gaseous In(AsH3), name: (arsine)indium
functional: binary-encounter-Bethe (BEB) theory on Hartree-Fock orbitals with an ωB97M-V threshold
remark: not checked against measurements
electron-impact ionisation rate coefficient for Maxwellian electrons at kT = 2 eV: 3.4e-15 m³/s
electron-impact ionisation rate coefficient for Maxwellian electrons at kT = 3 eV: 1.2e-14 m³/s
electron-impact ionisation rate coefficient for Maxwellian electrons at kT = 5 eV: 3.9e-14 m³/s
electron-impact ionisation rate coefficient for Maxwellian electrons at kT = 10 eV: 1.2e-13 m³/s

gaseous Ni(PF3)3, name: tris(trifluorophosphine)nickel
functional: binary-encounter-Bethe (BEB) theory on Hartree-Fock orbitals with an ωB97M-V threshold
remark: not checked against measurements; its ionization threshold is unsure; Hartree-Fock's electronic state may differ from DFT's
electron-impact ionisation rate coefficient for Maxwellian electrons at kT = 2 eV: 2.2e-16 m³/s
electron-impact ionisation rate coefficient for Maxwellian electrons at kT = 3 eV: 1.6e-15 m³/s
electron-impact ionisation rate coefficient for Maxwellian electrons at kT = 5 eV: 1.1e-14 m³/s
electron-impact ionisation rate coefficient for Maxwellian electrons at kT = 10 eV: 7.2e-14 m³/s

gaseous AlH(NH3), name: amminehydridoaluminium
functional: binary-encounter-Bethe (BEB) theory on Hartree-Fock orbitals with an ωB97M-V threshold
remark: not checked against measurements
electron-impact ionisation rate coefficient for Maxwellian electrons at kT = 2 eV: 1.9e-15 m³/s
electron-impact ionisation rate coefficient for Maxwellian electrons at kT = 3 eV: 8.1e-15 m³/s
electron-impact ionisation rate coefficient for Maxwellian electrons at kT = 5 eV: 2.9e-14 m³/s
electron-impact ionisation rate coefficient for Maxwellian electrons at kT = 10 eV: 9.3e-14 m³/s

gaseous Rh(NH2)2, name: diamidorhodium
functional: binary-encounter-Bethe (BEB) theory on Hartree-Fock orbitals with an ωB97M-V threshold
remark: not checked against measurements; its ionization threshold is unsure; Hartree-Fock's electronic state may differ from DFT's
electron-impact ionisation rate coefficient for Maxwellian electrons at kT = 2 eV: 3.9e-16 m³/s
electron-impact ionisation rate coefficient for Maxwellian electrons at kT = 3 eV: 2.7e-15 m³/s
electron-impact ionisation rate coefficient for Maxwellian electrons at kT = 5 eV: 1.6e-14 m³/s
electron-impact ionisation rate coefficient for Maxwellian electrons at kT = 10 eV: 7.6e-14 m³/s

gaseous SnH2(NMe3), name: dihydrido(trimethylamine)tin
functional: binary-encounter-Bethe (BEB) theory on Hartree-Fock orbitals with an ωB97M-V threshold
remark: not checked against measurements
electron-impact ionisation rate coefficient for Maxwellian electrons at kT = 2 eV: 1.3e-15 m³/s
electron-impact ionisation rate coefficient for Maxwellian electrons at kT = 3 eV: 6.8e-15 m³/s
electron-impact ionisation rate coefficient for Maxwellian electrons at kT = 5 eV: 3.2e-14 m³/s
electron-impact ionisation rate coefficient for Maxwellian electrons at kT = 10 eV: 1.3e-13 m³/s

gaseous PS2, name: phosphorus disulfide
functional: binary-encounter-Bethe (BEB) theory on Hartree-Fock orbitals with an ωB97M-V threshold
remark: not checked against measurements; its ionization threshold is unsure
electron-impact ionisation rate coefficient for Maxwellian electrons at kT = 2 eV: 3.9e-16 m³/s
electron-impact ionisation rate coefficient for Maxwellian electrons at kT = 3 eV: 3e-15 m³/s
electron-impact ionisation rate coefficient for Maxwellian electrons at kT = 5 eV: 1.8e-14 m³/s
electron-impact ionisation rate coefficient for Maxwellian electrons at kT = 10 eV: 8.3e-14 m³/s

gaseous BHI2, name: diiodoborane
functional: binary-encounter-Bethe (BEB) theory on Hartree-Fock orbitals with an ωB97M-V threshold
remark: not checked against measurements
electron-impact ionisation rate coefficient for Maxwellian electrons at kT = 2 eV: 5.8e-16 m³/s
electron-impact ionisation rate coefficient for Maxwellian electrons at kT = 3 eV: 4.3e-15 m³/s
electron-impact ionisation rate coefficient for Maxwellian electrons at kT = 5 eV: 2.5e-14 m³/s
electron-impact ionisation rate coefficient for Maxwellian electrons at kT = 10 eV: 1.1e-13 m³/s

gaseous Ir(CO)(CNMe), name: carbonyl(methyl isocyanide)iridium
functional: binary-encounter-Bethe (BEB) theory on Hartree-Fock orbitals with an ωB97M-V threshold
remark: not checked against measurements; Hartree-Fock's electronic state may differ from DFT's
electron-impact ionisation rate coefficient for Maxwellian electrons at kT = 2 eV: 9.1e-16 m³/s
electron-impact ionisation rate coefficient for Maxwellian electrons at kT = 3 eV: 5.2e-15 m³/s
electron-impact ionisation rate coefficient for Maxwellian electrons at kT = 5 eV: 2.6e-14 m³/s
electron-impact ionisation rate coefficient for Maxwellian electrons at kT = 10 eV: 1.2e-13 m³/s